We ran r2SCAN molecular dynamics on the recoil ejection of F from the surface of hydroxylated monoclinic HfO2(001), with 7.6 bridging OH per nm², then modified (OH replaced by F: 0.9 per nm²) (momentum imparted along the outward normal to F lying 0.60 Å below the uppermost atom and held to the surface by 2 F-Hf bonds, 1.06 nm² surface cell at 0 K) (remark: not checked against measurements; the fragment may still share charge with the slab where its flight was stopped; from the kinematics of one elastic head-on hit from behind, so not a sputtering threshold) and found that its min. He ion impact energy for threshold recoil is 15.7 eV, its min. Ne ion impact energy for threshold recoil is 9.04 eV, its min. Ar ion impact energy for threshold recoil is 10.3 eV, its min. Kr ion impact energy for threshold recoil is 15.0 eV, its min. Xe ion impact energy for threshold recoil is 20.4 eV and its minimum electron kinetic energy needed to reach the recoil threshold is 73.0 keV.
When RuCl4* + AlH3* -> AlH3Cl* + RuCl3* on Al/Ru-terminated RuAl (110) is calculated with rev-vdW-DF2 (remark: this method puts whole depositions too far uphill), the ΔE_rxn (species adsorbed separately) is 0.65 eV.
We ran optB88-vdW//rev-vdW-DF2 on the decomposition of surface-bound Zn(C2H5)2Cl to surface-bound Zn(C2H5)2 and chlorine adatom on W(110) (remark: this method puts whole depositions too far uphill; a bond is so stretched that an adsorbate may be little more than its pieces) and found that its ΔE_rxn (species adsorbed separately) is -1.56 eV.
We ran ωB97X-V on the reactant complex of the gas-phase ligand exchange Ni(tmeda)Cl2 + Al(CH3)3 → Ni(tmeda)(CH3)Cl + Al(CH3)2Cl (triplet; tmeda: tetramethylethylenediamine) and found that its aluminum–chlorine distance for the bond that the reaction forms is 2.45 Å and its MBO of the Al–Cl bond that forms in the reaction is 0.40.
When O on S's site next to Se on S's site in 2H-MoS2 (P63/mmc) (2H polytype, at the measured lattice, charge 0, atom: Mo with 1 O at 2.06 Å, 4 S at 2.39 to 2.41 Å and 1 Se at 2.52 Å, 2.1 Å from the defect) is calculated with PBEsol ΔSCF on r2SCAN geometries (remark: such values missed their lab check, which had only other elements), the Mo 3d core-level binding energy shift from the defect-free crystal is 0.16 eV.
We ran harmonic transition-state theory on r2SCAN+rVV10//rev-vdW-DF2 on the reaction Rh(EtCp)(cod)* → Rh(cyclo[C(CHCH3)CHCHCHCH])(cod)* + H* on Rh(100) (cod: 1,5-cyclooctadiene) (remark: the same calculation in rev-vdW-DF2 missed its lab check on barriers) and found that its log10 of the reactive sticking probability at 300 °C is 0.0.
We ran RPBE at r2SCAN's lattice on interstitial H in BN (F-43m) (charge 0, C3v symmetry, local vibrational mode: the only one, mainly a stretch of N-H) (remark: rough, as the stretch pulls hard on its neighbours) and found that its harmonic wavenumber for a supercell of 96 lattice sites with single-k-point sampling is 2928 cm-1.
When a rearranged form of bare monoclinic ZrO2(001), after replacing 5.6 O per nm² by S (1.07 nm² surface cell) is calculated with r2SCAN+rVV10 (remark: a rebuilt layer, which a real surface needn't reach; from a provisional projection), the back-bond strength as mean ICOHP before modification, Zr–O bonds that stay intact at surface Zr bonding to 2 added S is -4.07 eV and the mean ICOHP per intact Zr–O back bond in the modified surface, surface Zr carrying 2 added S is -4.09 eV.
We ran HSE06 on r2SCAN+rVV10 geometries on a substrate-free Hf0.5Zr0.5O2 film with a thickness of 6 cation layers, cut parallel to the (001) plane of the polar Pca21 crystal (polar axis c, Hf and Zr in alternate planes, with 2 × (O added as a peroxide) on each face per 26 Å² cell, faces named by its polarization as cut) (remark: not checked against measurements; the film left that phase as it relaxed, and what it became depends on the search; rough, as the bare film leaves this phase) and found that its adsorption energy per O atom as peroxide, relative to the bare film and O2 (negative if favorable) is 0.448 eV.
We ran HSE06 hybrid DFT on a Te–Sb defect pair (Te(Si)–Sb(Si)) in diamond cubic Si (Fd-3m, No. 227) (charge 0, spin 1/2, about C3v symmetry, nucleus: Si with 4 Si at 2.36 Å, 4.48 Å from the atom with the most spin, mean of 3 alike) (remark: the cell is far too small for this state; the isotropic part lacks core polarization) and found that its Fermi-contact hyperfine coupling a for silicon-29 is -15.0 MHz and its axial component b of the ²⁹Si hyperfine tensor (A∥ = a + 2b) is -0.14 MHz.
When a Ge dangling bond backed by two Si and one Ge near the interface of SiO2 on relaxed Si0.25Ge0.75(001) (0.9 Å into the Si0.25Ge0.75 from interface 1, total charge 0, reaction: Ge• + HF → Ge-F + H) is calculated with r2SCAN meta-GGA (remark: one path at one site in one model; an end point may not be fully relaxed; not checked against measurements), the asymptotic reaction energy (separated reactants to separated products) is 0.98 eV.
When a cluster of 2 Nb atoms on the bare InP(110) surface (best structure found, including reacted configurations) is calculated with DFT (PBEsol) (remark: the same calculation in r2SCAN+rVV10 missed its lab check; an atom lies within the surface; the lowest form lies wholly beneath the top layer; it reacts with the surface, and a lower structure may well be missing; the program warned about an electronic state), the average binding energy per atom of the supported cluster, free-atom reference (positive = bound) is 7.08 eV.
When gaseous ScH(NEtMe)2⁺ (doublet, rearranged, cation of: bis(ethylmethylamido)hydridoscandium) is calculated with ωB97X-D3(BJ), the Hirshfeld charge q(Sc) is 0.65 e and the integrated spin density on the Sc atom (Hirshfeld partitioning) is 0.03.
We ran HSE06 on r2SCAN geometries on a Ga atom (bonded to 5 O at 1.82 to 2.10 Å) in indium gallium oxide (amorphous, 1 In per 1 Ga) (pristine structure from quench run 6) (remark: such values missed their lab check; a learned potential made the glass) and found that its ⁷¹Ga quadrupolar coupling constant C_Q is -17.2 MHz.
When the product complex of the gas-phase silylation InF3 + SiH2Cl2 → In(SiHCl2)F2 + HF (singlet) is calculated with r2SCAN-D4//ωB97X-D3(BJ) (remark: not checked against measurements), the relative enthalpy at 298 K (vs. separated reactants) is -69.9 kJ mol⁻¹.
When an O atom (bonded to 2 In and 2 Zn; to 2 In and 1 Zn without the defect; 3.04 Å from the defect) at two interstitial H from a split H2 (charge 0; as one H on metal and a hydroxyl; the metals nearest to either H are Zn at 1.6 Å, Ga at 2.5 Å, Zn at 2.5 Å, Ga at 3.2 Å and In at 3.7 Å) in InGaZnO4 in a low-density amorphous state at 4.75 g/cm³ is calculated with HSE06 on r2SCAN geometries (remark: such values missed their lab check; a learned potential made the glass; the sign means little, as η is near 1), the C_Q(¹⁷O) is -2.54 MHz.